Computed values

## monoclinic FeSc2 [C2/m, monoclinic]
r2SCAN results
mean spins by Hirshfeld partitioning (Fe): 2.02 μB

## monoclinic CoFe6 [C2/m, monoclinic]
r2SCAN results
elastic constant C25: -8.3 GPa
elastic constant C35: -23.1 GPa

## HgPd2PtO6 [Cmmm]
r2SCAN results
electric field gradient (EFG) Vzz at mercury nuclei: -22.0 ×10²¹ V/m²
Hg quadrupolar asymmetry parameter ηQ: 0.62
size of the Hg NMR quadrupolar coupling CQ: 206 MHz
position of the highest-frequency peak in the mercury NQR spectrum: 109 MHz

## orthorhombic ordered Ga0.25Al0.75N [Pmn21, orthorhombic], native N interstitial
r²SCAN with HSE06 band edges results
remark: further charges may be stable
unpaired electron count at charge +3: 0.00

## tetragonal Ga8Co4La [I4/mmm, tetragonal]
r2SCAN results
Curie point Tc: 337 K
molecular-field ordering temperature: 655 K
bandwidth of the spin-wave dispersion: 688 meV
spin-wave stiffness coefficient: 510 meV Å²
exchange stiffness: 5.9 pJ/m

## rhombohedral ordered GeTe0.5Se0.5 [R-3m, rhombohedral]
HSE06+SOC results
undoped electrical conductivity over relaxation time at 300 K: 0.00038 ×10¹⁸ per Ω m s
undoped electrical conductivity over relaxation time at 600 K: 0.11 ×10¹⁸ per Ω m s
undoped electrical conductivity over relaxation time at 900 K: 1.1 ×10¹⁸ per Ω m s

## BaAu2Zn9 [I41/amd], 197Au Mössbauer spectrum
r2SCAN results
quadrupole splitting ΔEQ of Au: 1.66 mm/s
electric field gradient (EFG) Vzz at gold nuclei: 15.4 ×10²¹ V/m²
Au quadrupolar asymmetry parameter ηQ: 0.34

## monoclinic Pt2BaGeSb [P21/m, monoclinic]
r2SCAN results
elastic constant C46: -16.6 GPa

## monoclinic ZnBa2AsN [P21/m, monoclinic]
HSE06+SOC results
undoped electrical conductivity over relaxation time at 600 K: 5.2e-05 ×10¹⁸ per Ω m s

## orthorhombic ZrICl2 [Cmcm, orthorhombic]
r²SCAN+rVV10 shifted to the HSE06 gap results
direct contribution to the absorption coefficient at 589 nm: 20 per μm

## orthorhombic SnAg2SrSe4 [I222, orthorhombic]
r²SCAN+rVV10 results
single-axis rms displacement u_rms (Ag, 298 K): 0.174 Å
single-axis rms displacement u_rms (Sr, 298 K): 0.143 Å
single-axis rms displacement u_rms (Sn, 298 K): 0.111 Å
single-axis rms displacement u_rms (Se, 298 K): 0.126 Å

## In5Sn [C2/m]
r2SCAN results
E_above_hull: 39 meV per atom

## hexagonal InSc4GeC2 [P-6m2, hexagonal]
r2SCAN results
daylight transmittance of a 10 nm film: 33 %

## Ca5Ge2Sb [I4/mcm]
r2SCAN results
electron population outside the atomic regions per formula unit: 0.35

## trigonal barium metatantalate [P-31m, trigonal], substitutional W impurity at the Ta site
r²SCAN with HSE06 band edges results
full width at half maximum of the emission band at 300 K for hole capture at charge 0: 0.70 eV

## hexagonal manganese mononitride (MnN) [P63/mmc, hexagonal]
r2SCAN results
E_above_hull: 11 meV per atom
cohesive energy of the solid: 4.59 eV/atom
density of states at the Fermi level: 0.26 per eV per atom
unenhanced Sommerfeld coefficient γ: 1.22 mJ/(mol K²)
density: 5.34 g/cm3

## orthorhombic ordered ZrBr0.5Cl2.5 [Amm2, orthorhombic]
r²SCAN+rVV10 shifted to the HSE06 gap results
n(589 nm): 1.67

## rutile germanium oxide [P42/mnm, tetragonal], substitutional Al impurity at the Ge site, in the growth that favours it most
r²SCAN with HSE06 band edges results
remark: further charges may be stable
E_form (EF at midgap): 0.45 eV

## chalcopyrite SnMgSb2
r²SCAN+rVV10 results
single-axis rms displacement u_rms (Mg, 0 K): 0.064 Å
single-axis rms displacement u_rms (Sn, 0 K): 0.042 Å
single-axis rms displacement u_rms (Sb, 0 K): 0.043 Å

## cubic double perovskite lead scandium tantalum oxide, p-type conduction
HSE06+SOC results
Seebeck coefficient S at T = 300 K and doping concentration 1e+18 cm⁻³: 504 μV/K
Seebeck coefficient S at T = 300 K and doping concentration 1e+19 cm⁻³: 308 μV/K
Seebeck coefficient S at T = 300 K and doping concentration 1e+20 cm⁻³: 132 μV/K
Seebeck coefficient S at T = 300 K and doping concentration 1e+21 cm⁻³: 40 μV/K

## MgFeRh4Al2 [P4/mmm]
r²SCAN+SOC results
orbital moment of Fe for c-axis magnetisation: 0.056 μ_B
orbital moment of Rh for c-axis magnetisation: 0.016 μ_B
iron orbital moment m_orb for S ∥ a: 0.054 μ_B
rhodium orbital moment m_orb for S ∥ a: 0.015 μ_B

## FeIr2 [I4/mmm]
r2SCAN results
electric field gradient (EFG) Vzz at iridium nuclei: 3.91 ×10²¹ V/m²
Ir quadrupolar asymmetry parameter ηQ: 0.30
size of the Ir NMR quadrupolar coupling CQ: 77.1 MHz
position of the highest-frequency peak in the iridium NQR spectrum: 39.1 MHz

## monoclinic Pt3Pd4Ni2 [C2/m, monoclinic]
r²SCAN+SOC results
Ni orbital magnetic moment (spin quantization axis along b): 0.043 μ_B
Ni orbital moment for magnetization along [0.73 0 1]: 0.040 μ_B

## tetragonal Ir2MgO6 [P42/mnm, tetragonal], Mössbauer hyperfine parameters of 193Ir
r2SCAN results
quadrupole splitting ΔEQ of Ir: -3.30 mm/s
electric field gradient (EFG) Vzz at iridium nuclei: -18.9 ×10²¹ V/m²
Ir quadrupolar asymmetry parameter ηQ: 0.92